With GGA-PBEsol, we obtain for the (11-20) facet of trigonal chromium manganese telluride (CrMnTe2) (space group P-3m1, No. 164) (4.1 Å film) an average nearest-neighbor distance of 2.675 Å, a film thickness measured between the outermost atomic centers of 2.790 Å and a shortest interatomic distance of 2.670 Å.
Calculations on the (11-20) facet of hexagonal ordered Ta0.5Nb0.5N (space group P-6m2, No. 187) (7.3 Å film) with GGA-PBEsol yield an average nearest-neighbor distance of 2.129 Å, a film thickness measured between the outermost atomic centers of 5.692 Å and a shortest interatomic distance of 2.036 Å.
With GGA-PBE, we obtain for the (001) facet of orthorhombic Ca2Sn (9.6 Å film) an average nearest-neighbor distance of 3.200 Å, a film thickness measured between the outermost atomic centers of 8.719 Å and a shortest interatomic distance of 3.114 Å.
Calculations on the (11-20) facet of rhombohedral Au-Ag-Al compound AuAgAl (space group R3m, No. 160) (7.4 Å film) with GGA-PBEsol yield an average nearest-neighbor distance of 2.593 Å, a film thickness measured between the outermost atomic centers of 5.974 Å and a shortest interatomic distance of 2.548 Å.
With rVV10, we obtain for a two-dimensional (2D) nanosheet of tetragonal tin lead oxide (SnPb3O4) (space group I4mm, No. 107) (1 layer) an average nearest-neighbor distance of 2.293 Å, a vertical height h between the lowest and highest atoms of 2.498 Å and a cell length a of 5.635 Å.
With GGA-PBE, we obtain for the (100) facet of tetragonal ordered InAs0.2Sb0.8 (space group I-4m2, No. 119) (7.0 Å film) an average nearest-neighbor distance of 2.815 Å, a film thickness measured between the outermost atomic centers of 5.263 Å and a shortest interatomic distance of 2.678 Å.
With GGA-PBEsol, we obtain for the (11-20) facet of delafossite PtCoO2 (8.4 Å film) an average nearest-neighbor distance of 1.891 Å, a film thickness measured between the outermost atomic centers of 7.008 Å and a shortest interatomic distance of 1.825 Å.
With GGA-PBE, we obtain for the (11-20) facet of rhombohedral Ti2CN (space group R-3m, No. 166) (4.5 Å film) an average nearest-neighbor distance of 2.089 Å, a film thickness measured between the outermost atomic centers of 3.160 Å and a shortest interatomic distance of 2.047 Å.
Calculations on the (110) facet of tetragonal Ti-Ru-Ni-Al compound TiRuNiAl (space group P4mm, No. 99) (6.5 Å film) with GGA-PBE yield an average nearest-neighbor distance of 2.520 Å, a film thickness measured between the outermost atomic centers of 4.454 Å and a shortest interatomic distance of 2.423 Å.
Calculations on the (11-20) surface of CoPd (space group P-6m2) (7.9 Å film) with GGA-PBEsol yield an average nearest-neighbor distance of 2.430 Å, a film thickness measured between the outermost atomic centers of 6.861 Å and a shortest interatomic distance of 2.322 Å.
With r²SCAN, we obtain for the (100) facet of orthorhombic Ru-Ni-Al compound RuNi2Al3 (space group Cmmm, No. 65) (6.1 Å film) an average nearest-neighbor distance of 2.473 Å, a film thickness measured between the outermost atomic centers of 4.190 Å and a shortest interatomic distance of 2.418 Å.
Calculations on the (100) facet of orthorhombic calcium manganese oxide (CaMnO3) (space group Pnma, No. 62) (10.6 Å film) with GGA-PBEsol (remark: not the ground state) yield an average nearest-neighbor distance of 1.915 Å, a film thickness measured between the outermost atomic centers of 9.870 Å and a shortest interatomic distance of 1.716 Å.
With GGA-PBE, we obtain for the (010) facet of monoclinic aluminum gallium antimonide (Al5GaSb6) (space group Cm, No. 8) (13.2 Å film) an average nearest-neighbor distance of 2.686 Å, a film thickness measured between the outermost atomic centers of 11.59 Å and a shortest interatomic distance of 2.666 Å.
With GGA-PBE, we obtain for the (010) facet of orthorhombic titanium molybdenum nitride (Ti3MoN2) (space group Imm2, No. 44) (4.2 Å film) an average nearest-neighbor distance of 2.017 Å, a film thickness measured between the outermost atomic centers of 2.538 Å and a shortest interatomic distance of 1.982 Å.
With GGA-PBEsol, we obtain for the (100) facet of orthorhombic indium antimonide (InSb) (space group Imm2, No. 44) (11.2 Å film) an average nearest-neighbor distance of 3.031 Å, a film thickness measured between the outermost atomic centers of 8.549 Å and a shortest interatomic distance of 3.030 Å.
With GGA-PBEsol, we obtain for the (111) facet of cubic Ag (space group Fm-3m, No. 225) (18.7 Å film) an average nearest-neighbor distance of 2.852 Å, a film thickness measured between the outermost atomic centers of 16.28 Å and a shortest interatomic distance of 2.850 Å.
Calculations on the (010) surface of Ta2O5 (space group Cmmm) (6.5 Å film) with GGA-PBEsol yield an average nearest-neighbor distance of 1.926 Å, a film thickness measured between the outermost atomic centers of 4.523 Å and a shortest interatomic distance of 1.879 Å.
Calculations on the (101) facet of tetragonal lanthanum ruthenium phosphide (LaRu2P2) (space group I4/mmm, No. 139) (11.3 Å film) with GGA-PBEsol yield an average nearest-neighbor distance of 2.463 Å, a film thickness measured between the outermost atomic centers of 10.21 Å and a shortest interatomic distance of 2.239 Å.
Calculations on a (110) film of Cu (about 9 Å thick, with Ni for the outermost Cu) with GGA-PBEsol yield an average nearest-neighbor distance of 2.408 Å, a vertical height h between the lowest and highest atoms of 7.235 Å and a shortest interatomic distance between a substituted site and the remainder of the film of 2.376 Å.
With GGA-PBEsol, we obtain for a two-dimensional (2D) nanosheet of WVSe2S2 an average nearest-neighbor distance of 2.387 Å, a vertical height h between the lowest and highest atoms of 3.356 Å, a cell length a of 3.210 Å, a b of 5.561 Å, an average nearest-neighbor distance around S (CN = 3) of 2.355 Å and an average nearest-neighbor distance around Se (CN = 3) of 2.499 Å.
Calculations on the (111) facet of L12 Ni3Fe (space group Pm-3m, No. 221) (6.0 Å film) with LDA yield an average nearest-neighbor distance of 2.409 Å, a film thickness measured between the outermost atomic centers of 3.940 Å and a shortest interatomic distance of 2.404 Å.
With GGA-PBEsol, we obtain for the (010) facet of orthorhombic ordered W0.2Mo0.8 (space group Fmmm, No. 69) (6.7 Å film) an average nearest-neighbor distance of 2.654 Å, a film thickness measured between the outermost atomic centers of 4.300 Å and a shortest interatomic distance of 2.648 Å.
With GGA-PBEsol, we obtain for the (110) facet of tetragonal PtNiGeSi (space group P4mm, No. 99) (4.7 Å film) an average nearest-neighbor distance of 2.410 Å, a film thickness measured between the outermost atomic centers of 2.562 Å and a shortest interatomic distance of 2.369 Å.
With GGA-PBE, we obtain for the (010) facet of orthorhombic V-Pt-Ni compound VPtNi (space group Imm2, No. 44) (3.7 Å film) an average nearest-neighbor distance of 2.423 Å, a film thickness measured between the outermost atomic centers of 1.861 Å and a shortest interatomic distance of 2.369 Å.
With PBE+D3(BJ), we obtain for a two-dimensional (2D) nanosheet of monoclinic TaPtS3Se (space group Pm, No. 6) (1 layer) an average nearest-neighbor distance of 2.433 Å, a vertical height h between the lowest and highest atoms of 3.269 Å, a cell length a of 3.429 Å and a b of 5.897 Å.
With GGA-PBE, we obtain for the (110) facet of zincblende GaSb (space group F-43m, No. 216) (11.0 Å film) an average nearest-neighbor distance of 2.676 Å, a film thickness measured between the outermost atomic centers of 9.291 Å and a shortest interatomic distance of 2.657 Å.
With GGA-PBE, we obtain for the (100) facet of white tin (Sn) (14.8 Å film) an average nearest-neighbor distance of 3.049 Å, a film thickness measured between the outermost atomic centers of 12.06 Å and a shortest interatomic distance of 3.046 Å.
Calculations on the (11-20) facet of rhombohedral ordered AlP0.8As0.2 (space group R3m, No. 160) (7.8 Å film) with GGA-PBE yield an average nearest-neighbor distance of 2.358 Å, a film thickness measured between the outermost atomic centers of 6.653 Å and a shortest interatomic distance of 2.335 Å.
Calculations on the (010) facet of monoclinic InGa3AsPSb2 (space group Cm, No. 8) (4.2 Å film) with GGA-PBEsol yield an average nearest-neighbor distance of 2.436 Å, a film thickness measured between the outermost atomic centers of 3.164 Å and a shortest interatomic distance of 2.290 Å.
With GGA-PBE, we obtain for the (100) facet of orthorhombic ordered Zr0.5Ti0.5N (space group Pmmn, No. 59) (4.6 Å film) an average nearest-neighbor distance of 2.021 Å, a film thickness measured between the outermost atomic centers of 3.068 Å and a shortest interatomic distance of 1.932 Å.
With LDA, we obtain for the (010) surface of Si2N2O (space group Cmc21) (8.2 Å film) an average nearest-neighbor distance of 1.641 Å, a film thickness measured between the outermost atomic centers of 6.917 Å and a shortest interatomic distance of 1.603 Å.
With GGA-PBEsol, we obtain for the (110) facet of cubic Au (space group Im-3m, No. 229) (6.9 Å film) an average nearest-neighbor distance of 2.802 Å, a film thickness measured between the outermost atomic centers of 4.572 Å and a shortest interatomic distance of 2.802 Å.